Task: estimate the r2SCAN result for Fe2O(AsO4) (I41md).
Answer: formation energy -1.48 eV/atom

Task: estimate the r2SCANh result for Ca2BN2Cl (R-3m).
Answer: magnetic moment 0.00 μB/atom